bare Si(100), with buckled dimers (p(2×2)), band of the Si-N stretch of N bonded to two C and Si (mixed with the symmetric N-C stretch of CH3 bonded to N; one mode per cell) at the reacting site after the step SiMe3(NMe2) → SiMe3* + NMe2*, 1.2 nm² cell / r²SCAN+rVV10 (remark: the product may have lower forms) / bond length averaged over the stretching bonds 1.728 Å / axial component of the bond's Cartesian interatomic force constant 20.5 eV/Å² / fraction of the band's vibrational character from the assigned motion 60 %
Ru(0001) (clean), band of the wag of CH2 bonded to N and Ru (mixed with the rock of CH3 bonded to N; one mode per cell) at the reacting site after the step NMe2* → MeN=CH2* + H* (earlier: NMe2 is adsorbed alone), 1.0 nm² supercell / r²SCAN+rVV10 (remark: the product may have lower forms) / fraction of the band's vibrational character from the assigned motion 66 %
hexagonal Ti (space group P6<sub>3</sub>/mmc, no. 194), interstitial Be diffusion / r²SCAN / local magnetic moment on Be in the transition state 0 Bohr magnetons / relaxation volume at the saddle point 10.6 Å³ / d<sub>min</sub>(Be-Ti) at the TS 2.15 Å
α-cristobalite SiO2(101) with 4.9 single silanols per nm², band of the antisymmetric deformation of CH3 bonded to C (12 modes per cell) at the reacting site after the step O-H* + Hf(OiPr)4 → O-Hf(OiPr)3* + iPrOH, 1.6 nm² cell / r²SCAN+rVV10 (remark: such values missed their lab check in r2SCAN+rVV10; the product may have lower forms) / intensity-weighted harmonic frequency ΣI_iω_i/ΣI_i 1483 cm⁻¹ / vibrational wavenumber in the harmonic approximation with hydrogen exchanged for deuterium 1065 cm⁻¹